DFT results

1. cubic BaF2(111)/trigonal Mg4Nb2O9(0001) stack: r2SCAN+rVV10 work of separation 0.800 J/m², shortest distance across 1.94 Å, interface dipole -0.624 eV
2. cubic CdF2(110)/cubic Y2O3(110) stack: r2SCAN+rVV10 work of separation 2.24 J/m², shortest distance across 2.16 Å, interface dipole 0.770 eV
3. Fm-3m Pt(111) on P6/mmm LaZn5(0001): r2SCAN+rVV10 work of separation 4.33 J/m², shortest distance across 2.55 Å, contact potential 1.17 eV
4. monoclinic Y2S3(10-1)/cubic PbTiO3(100) stack: r2SCAN+rVV10 work of separation 1.10 J/m², shortest distance across 2.28 Å, interface dipole 1.27 eV
5. Ni(111) on SrMoO4(112) (scheelite structure): r2SCAN+rVV10 (remark: this method failed a lab check: a work of adhesion's change between two substrates) work of separation 0.960 J/m², work of adhesion (at most twice the metal's surface energy) 0.956 J/m², contact angle 128 degrees
6. cubic TiIr3(100)/cubic LaP(100) stack: r2SCAN+rVV10 (remark: this method failed a lab check: work of separation) work of separation 2.96 J/m²
7. Pbcn MgNb2O6(110) on Pbcn CaNb2O6(010), fit 2: r2SCAN+rVV10 work of separation 1.41 J/m², shortest distance across 2.07 Å, interface dipole -0.0809 eV
8. cubic Pt(111)/orthorhombic PtGe(011) stack, coincidence cell 2: r2SCAN+rVV10 work of separation 2.94 J/m², shortest distance across 2.30 Å, contact potential 0.944 eV
9. cubic Li2O(111)/rhombohedral Ba3P2O8(0001) stack: r2SCAN+rVV10 work of separation 0.528 J/m², shortest distance across 2.16 Å, interface dipole 0.916 eV
10. Fm-3m Pt(111) on F-43m ZnTe(111)A, fit 4: r2SCAN+rVV10 (remark: this method failed a lab check: work of separation) work of separation 2.25 J/m²
11. cubic SrS(100)/rhombohedral CsICl2(12-32) stack: r2SCAN+rVV10 work of separation 0.214 J/m², shortest distance across 3.12 Å, interface dipole 0.628 eV
12. cubic BaF2(110)/tetragonal AgGaTe2(110) stack: r2SCAN+rVV10 work of separation 0.556 J/m², shortest distance across 1.88 Å, interface dipole -1.62 eV
13. Fm-3m K2SnCl6(111) on P63/mmc MoTe2(0001): r2SCAN+rVV10 work of separation 0.245 J/m², shortest distance across 3.80 Å, interface dipole -0.0460 eV
14. tetragonal TiSb2(110)/orthorhombic Fe3C(110) stack: r2SCAN+rVV10 work of separation 2.62 J/m², shortest distance across 2.10 Å, contact potential 0.209 eV
15. cubic CaSe(100)/orthorhombic RuSb2(110) stack, coincidence cell 2: r2SCAN+rVV10 work of separation 0.406 J/m², shortest distance across 3.01 Å, interface dipole -0.761 eV
16. cubic NbC(100)/tetragonal Pa(110) stack, coincidence cell 2: r2SCAN+rVV10 work of separation 2.66 J/m², shortest distance across 2.37 Å, contact potential 0.113 eV
17. F-43m BeSe(110) on C2/c Ba2ZnO3(001): r2SCAN+rVV10 work of separation 1.40 J/m², shortest distance across 1.47 Å, interface dipole 2.43 eV
18. hexagonal ZnO(10-10)/monoclinic NdNbO4(110) stack: r2SCAN+rVV10 work of separation 1.46 J/m², shortest distance across 1.95 Å, interface dipole 1.88 eV
19. I4/mmm In(001) on F-43m BeS(100), fit 2: r2SCAN+rVV10 (remark: this method failed a lab check: work of separation) work of separation 0.651 J/m²
20. cubic ZrN(100)/orthorhombic CuTe(001) stack, coincidence cell 2: r2SCAN+rVV10 work of separation 1.10 J/m², shortest distance across 3.05 Å, contact potential -2.49 eV
21. orthorhombic ScAlN2(110) [wurtzite (10-10)]/cubic SiGe(110) stack: r2SCAN+rVV10 work of separation 1.79 J/m², shortest distance across 1.78 Å, interface dipole -2.17 eV
22. LaOI in bilayer form: r2SCAN+rVV10 work of separation 0.255 J/m², shear stiffness 18.4 GPa/nm, gap between the layers' outermost nuclei 3.05 Å
23. trigonal HfS2(0001)/trigonal ZrS2(0001) stack: r2SCAN+rVV10 work of separation 0.305 J/m², shortest distance across 3.63 Å, interface dipole -0.0109 eV
24. Fm-3m NaF(100) on Pa-3 MgSe2(100): r2SCAN+rVV10 work of separation 0.209 J/m², shortest distance across 3.05 Å, interface dipole -0.261 eV